Simulation summary

optB88-vdW//r2SCAN+rVV10 predicts that HfCl4 adsorbed on a full inhibitor layer of 2,2,6,6-tetramethyl-3,5-heptanedione (enol) (bound by Hthd + OH* → C11H19O2* + H2O; 1.4 per nm²), less one molecule per cell, on a-SiO2 (4.1 OH/nm²) (surface cell area 1.45 nm²) (remark: not checked against measurements; one patch of a glass that a learned potential made; the slab has a lower form) has a molecular E_ads, negative for exothermic adsorption of -1.48 eV.
r2SCAN+rVV10 gives tetrakis(dimethylamido)hafnium adsorbed on a full inhibitor layer of C6H6 (bound by C6H6 → C6H5* + ½ H2; 2.7 per nm²) on bare W(110) (1.48 nm² cell) (remark: not checked against measurements) a molecular E_ads, negative for exothermic adsorption of -0.96 eV.
rev-vdW-DF2//r2SCAN+rVV10 predicts that RuO4 adsorbed on a full inhibitor layer of methanesulfonic acid (bound by MeSO3H → CH3SO3* + ½ H2; 5.7 per nm²) on bare Ru(0001) slab (surface cell area 1.57 nm²) (remark: not checked against measurements; the adsorbed precursor is ionized, so this holds only at about one per cell) has a molecular E_ads, negative for exothermic adsorption of -1.52 eV.
HSE06-D3(BJ)//r2SCAN+rVV10 gives dimethylbis(methylcyclopentadienyl)hafnium adsorbed on amorphous Si3N4 with 4.3 NH2 and 4.3 NH per nm² (2.33 nm² cell) (remark: not checked against measurements; one patch of a glass that a learned potential made; the slab has a lower form) a molecular E_ads, negative for exothermic adsorption of -1.01 eV.